crystal & space group & system & method & result \\
\hline
AuInS & P21/c & at 600 K & r2SCAN meta-GGA & median heat-carrier speed in the most thermally conductive direction 1.4 km/s; median τ of heat-carrying phonons along the κ$_{max}$ direction 22 ps \\
ZnP & P-1, No. 2 & temp. 300 K & r2SCAN meta-GGA & median v$_g$ (heat carriers, lowest-κ direction) 1.5 km/s; median heat-carrier lifetime in the least thermally conductive direction 13 ps \\
CoCrS2 & P-4m2 & at 300 K & r2SCAN+rVV10 & median v$_g$ (heat carriers, lowest-κ direction) 1.1 km/s; median heat-carrier lifetime in the least thermally conductive direction 54 ps \\
O3-NaRhO$_2$ & R-3m, No. 166 & temp. 300 K & r2SCAN meta-GGA & median v$_g$ (heat carriers, lowest-κ direction) 2.2 km/s; median heat-carrier lifetime in the least thermally conductive direction 25 ps \\
PbBi$_4$Te$_7$ & P-3m1, No. 164 & temp. 300 K & r2SCAN+rVV10 & median v$_g$ (heat carriers, lowest-κ direction) 0.81 km/s; median heat-carrier lifetime in the least thermally conductive direction 52 ps \\
ZnV$_3$O$_7$ & P-1, No. 2 & temp. 300 K & r2SCAN+U & median v$_g$ (heat carriers, lowest-κ direction) 2.3 km/s; median heat-carrier lifetime in the least thermally conductive direction 8.5 ps \\
ZnTeO$_4$ & C2/c, No. 15 & temp. 600 K & r2SCAN meta-GGA & median heat-carrier speed in the most thermally conductive direction 2.7 km/s; median τ of heat-carrying phonons along the κ$_{max}$ direction 2.9 ps \\
BiSbSe$_3$ & Pnma, No. 62 & temp. 300 K & r2SCAN+rVV10 & median v$_g$ (heat carriers, lowest-κ direction) 0.73 km/s; median heat-carrier lifetime in the least thermally conductive direction 17 ps \\
La2Hf2O5Se2 & I4/mmm & at 300 K & r2SCAN meta-GGA & median heat-carrier speed in the most thermally conductive direction 2.0 km/s; median τ of heat-carrying phonons along the κ$_{max}$ direction 15 ps \\
orthorhombic SiAs2 & Pbam & at 300 K & r2SCAN+rVV10 & median heat-carrier speed in the most thermally conductive direction 2.0 km/s; median τ of heat-carrying phonons along the κ$_{max}$ direction 34 ps \\
CsHoCdTe$_3$ & Cmcm, No. 63 & temp. 300 K & r2SCAN+rVV10 & median heat-carrier speed in the most thermally conductive direction 1.1 km/s; median τ of heat-carrying phonons along the κ$_{max}$ direction 12 ps \\
La$_2$(CN$_2$)NCl & Cmmm, No. 65 & temp. 600 K & r2SCAN meta-GGA & median v$_g$ (heat carriers, lowest-κ direction) 1.7 km/s; median heat-carrier lifetime in the least thermally conductive direction 4.3 ps \\
InOBr (indium oxide bromide) & Pmmn, No. 59 & temp. 300 K & r2SCAN+rVV10 & median heat-carrier speed in the most thermally conductive direction 2.1 km/s; median τ of heat-carrying phonons along the κ$_{max}$ direction 7.6 ps \\
Zn2HfO4 & C2/m & at 300 K & r2SCAN meta-GGA & median heat-carrier speed in the most thermally conductive direction 2.4 km/s; median τ of heat-carrying phonons along the κ$_{max}$ direction 20 ps \\
MgGa$_2$Se$_4$ (magnesium gallium selenide) & R-3m, No. 166 & temp. 600 K & r2SCAN+rVV10 & median v$_g$ (heat carriers, lowest-κ direction) 1.6 km/s; median heat-carrier lifetime in the least thermally conductive direction 53 ps \\
InSbTe3 & P21/m & at 300 K & r2SCAN+rVV10 & median v$_g$ (heat carriers, lowest-κ direction) 1.0 km/s; median heat-carrier lifetime in the least thermally conductive direction 48 ps \\
Ti5Al2C3 & R-3m & at 600 K & r2SCAN meta-GGA & median v$_g$ (heat carriers, lowest-κ direction) 2.4 km/s; median heat-carrier lifetime in the least thermally conductive direction 5.9 ps \\
TbOCl (terbium oxide chloride) & P4/nmm, No. 129 & temp. 600 K & r2SCAN meta-GGA & median heat-carrier speed in the most thermally conductive direction 2.3 km/s; median τ of heat-carrying phonons along the κ$_{max}$ direction 1.7 ps \\
SrCaZnP2 & Cmc21 & at 300 K & r2SCAN meta-GGA & median heat-carrier speed in the most thermally conductive direction 2.0 km/s; median τ of heat-carrying phonons along the κ$_{max}$ direction 5.7 ps \\
SrAu$_2$P$_4$ & Fddd, No. 70 & temp. 300 K & r2SCAN meta-GGA & median heat-carrier speed in the most thermally conductive direction 1.5 km/s; median τ of heat-carrying phonons along the κ$_{max}$ direction 4.1 ps \\
CaFeAsF & P4/nmm, No. 129 & temp. 300 K & r2SCAN meta-GGA & median v$_g$ (heat carriers, lowest-κ direction) 2.0 km/s; median heat-carrier lifetime in the least thermally conductive direction 19 ps \\
Sn$_3$O$_4$ (tritin tetraoxide) & Pbam, No. 55 & temp. 300 K & r2SCAN meta-GGA & median heat-carrier speed in the most thermally conductive direction 2.4 km/s; median τ of heat-carrying phonons along the κ$_{max}$ direction 12 ps \\
LiLa$_2$VO$_6$ & P-1, No. 2 & temp. 300 K & r2SCAN meta-GGA & median heat-carrier speed in the most thermally conductive direction 2.0 km/s; median τ of heat-carrying phonons along the κ$_{max}$ direction 6.0 ps \\
Mn$_2$PtS$_6$ & C2/m, No. 12 & temp. 600 K & r2SCAN+rVV10 & median heat-carrier speed in the most thermally conductive direction 2.5 km/s; median τ of heat-carrying phonons along the κ$_{max}$ direction 18 ps \\
NaAl(CO$_3$)(OH)$_2$ (sodium aluminum hydroxycarbonate) & Imma, No. 74 & temp. 300 K & r2SCAN meta-GGA & median v$_g$ (heat carriers, lowest-κ direction) 2.6 km/s; median heat-carrier lifetime in the least thermally conductive direction 5.5 ps \\
La2Zr2O5S2 & I4/mmm & at 600 K & r2SCAN meta-GGA & median heat-carrier speed in the most thermally conductive direction 2.5 km/s; median τ of heat-carrying phonons along the κ$_{max}$ direction 6.2 ps \\
ZnMoN$_2$ & P6$_3$/mmc, No. 194 & temp. 600 K & r2SCAN meta-GGA & median heat-carrier speed in the most thermally conductive direction 2.9 km/s; median τ of heat-carrying phonons along the κ$_{max}$ direction 1.3 ps \\
Y$_3$CrS$_6$ & Pnnm, No. 58 & temp. 600 K & r2SCAN meta-GGA & median v$_g$ (heat carriers, lowest-κ direction) 2.1 km/s; median heat-carrier lifetime in the least thermally conductive direction 3.6 ps \\
Ta$_2$S & Pbcm, No. 57 & temp. 300 K & r2SCAN meta-GGA & median v$_g$ (heat carriers, lowest-κ direction) 1.3 km/s; median heat-carrier lifetime in the least thermally conductive direction 29 ps \\
YCrOTe$_2$ & C2/m, No. 12 & temp. 600 K & r2SCAN meta-GGA & median v$_g$ (heat carriers, lowest-κ direction) 1.1 km/s; median heat-carrier lifetime in the least thermally conductive direction 4.6 ps \\
Zr(PO$_4$)F & C2/c, No. 15 & temp. 600 K & r2SCAN meta-GGA & median heat-carrier speed in the most thermally conductive direction 3.1 km/s; median τ of heat-carrying phonons along the κ$_{max}$ direction 2.3 ps \\
tungstenite (tungsten(IV) sulfide) & P6$_3$/mmc, No. 194 & temp. 300 K & r2SCAN+rVV10 & median heat-carrier speed in the most thermally conductive direction 2.5 km/s; median τ of heat-carrying phonons along the κ$_{max}$ direction 64 ps \\